compound, system, theory, remark, "change in transition-state energy from the clean surface, with both energies relative to the gas [eV]"
reaction ScCp2Cl* → ScCp2* + Cl* on Al/Sc-terminated Al3Sc(111) precovered with 3.4 CH3CH(CH2)CH3 per nm², 2.03 nm² cell, rev-vdW-DF2, "this method missed its lab check on clean surfaces' barriers; the barrier may be too high, as the path starts above the reactants' lowest state; it binds differently on the clean surface", 2.15